formula; system; functional; remark; harmonic normal-mode frequency [cm⁻¹]
alpha-cristobalite SiO2 (101) surface carrying 4.9 × 10¹⁴ single silanols/cm²; band of the Si-O stretch of OH bonded to Hf and Si (one mode per cell) at the reacting site after the step O-H* + HfBr4 → O-HfBr3* + HBr, 1.6 nm² supercell; PBEsol; "such values missed their lab check in r2SCAN+rVV10; the product may have lower forms; less sure, as it couples to atoms that were held"; 802